a model fitted to full electron-phonon transport (PBEsol, on bands fitted to HSE06's, with spin-orbit coupling) run on Au3CsS2 (No. 164), carriers: holes finished: maximum p-type power factor (direction-averaged, from a model fitted to full matrix elements) = 5.6 μW/(cm K²)
a model fitted to full electron-phonon transport (PBEsol, on bands fitted to HSE06's) run on MgCsH3 (No. 166), carriers: holes finished: maximum p-type power factor (direction-averaged, from a model fitted to full matrix elements) = 14 μW/(cm K²)